We ran r2SCAN on the copper titanium oxide CuTiO3 (space group P-1) (T = 300 K) and found that its median vg of heat-carrying phonons along the κ_max direction is 2.8 km s⁻¹ and its median lifetime of the phonons responsible for heat conduction along the easiest heat-flow direction is 13 ps.
We ran r2SCAN+rVV10 on NiPS3 (space group C2/m) (T = 300 K) and found that its median vg of heat-carrying phonons along the κ_max direction is 3.3 km s⁻¹ and its median lifetime of the phonons responsible for heat conduction along the easiest heat-flow direction is 14 ps.
When the strontium tin selenide SrSnSe3 (space group Pnma) (T = 600 K) is calculated with r2SCAN+rVV10, the median vg of heat-carrying phonons along the κ_max direction is 1.4 km s⁻¹ and the median lifetime of the phonons responsible for heat conduction along the easiest heat-flow direction is 2.3 ps.
We ran r2SCAN+U on NaCrF4 (space group P21/c) (at 300 K) and found that its median vg of heat-carrying phonons along the κ_max direction is 2.5 km s⁻¹ and its median lifetime of the phonons responsible for heat conduction along the easiest heat-flow direction is 2.1 ps.
We ran r2SCAN on olivine-type MgAl2S4 (T = 300 K) and found that its median vg of heat-carrying phonons along the κ_max direction is 2.9 km s⁻¹ and its median lifetime of the phonons responsible for heat conduction along the easiest heat-flow direction is 8.4 ps.
When the barium strontium gold nitride BaSrAuN (space group Cmcm) (T = 300 K) is calculated with r2SCAN+rVV10, the median vg of heat-carrying phonons along the κ_max direction is 1.3 km s⁻¹ and the median lifetime of the phonons responsible for heat conduction along the easiest heat-flow direction is 2.3 ps.
When the chromium tungsten fluoride Cr2WF8 (space group P-1) (T = 300 K) is calculated with r2SCAN+U, the median group velocity of heat-carrying phonons along the direction of lowest thermal conductivity is 1.8 km s⁻¹ and the median τph (heat carriers, lowest-κ direction) is 3.7 ps.
When RbTmO2 (space group R-3m) (at 600 K) is calculated with r2SCAN, the median group velocity of heat-carrying phonons along the direction of lowest thermal conductivity is 1.7 km s⁻¹ and the median τph (heat carriers, lowest-κ direction) is 5.3 ps.
We ran r2SCAN on SrNb2O6 (space group C2/m) (at 600 K) and found that its median group velocity of heat-carrying phonons along the direction of lowest thermal conductivity is 1.9 km s⁻¹ and its median τph (heat carriers, lowest-κ direction) is 4.7 ps.
We ran r2SCAN+rVV10 on the hafnium zirconium sulfide HfZr3S8 (space group R-3m) (T = 300 K) and found that its median group velocity of heat-carrying phonons along the direction of lowest thermal conductivity is 1.6 km s⁻¹ and its median τph (heat carriers, lowest-κ direction) is 39 ps.
When PdGeSeS2 (space group C2/m) (at 300 K) is calculated with r2SCAN+rVV10, the median group velocity of heat-carrying phonons along the direction of lowest thermal conductivity is 0.96 km s⁻¹ and the median τph (heat carriers, lowest-κ direction) is 35 ps.
We ran r2SCAN+rVV10 on the zirconium titanium sulfide Zr2TiS6 (space group C2/m) (T = 300 K) and found that its median group velocity of heat-carrying phonons along the direction of lowest thermal conductivity is 2.0 km s⁻¹ and its median τph (heat carriers, lowest-κ direction) is 40 ps.
When ZnSeF (space group C2) (at 300 K) is calculated with r2SCAN, the median vg of heat-carrying phonons along the κ_max direction is 1.6 km s⁻¹ and the median lifetime of the phonons responsible for heat conduction along the easiest heat-flow direction is 14 ps.
We ran r2SCAN+rVV10 on the bismuth telluride Bi2Te3 (space group R3m) (T = 600 K) and found that its median group velocity of heat-carrying phonons along the direction of lowest thermal conductivity is 0.89 km s⁻¹ and its median τph (heat carriers, lowest-κ direction) is 52 ps.
We ran r2SCAN on ZnAlON (space group Pca2_1) (T = 300 K) and found that its median group velocity of heat-carrying phonons along the direction of lowest thermal conductivity is 2.6 km s⁻¹ and its median τph (heat carriers, lowest-κ direction) is 81 ps.
We ran r2SCAN on α-Dy2S3 (T = 300 K) and found that its median vg of heat-carrying phonons along the κ_max direction is 1.6 km s⁻¹ and its median lifetime of the phonons responsible for heat conduction along the easiest heat-flow direction is 7.1 ps.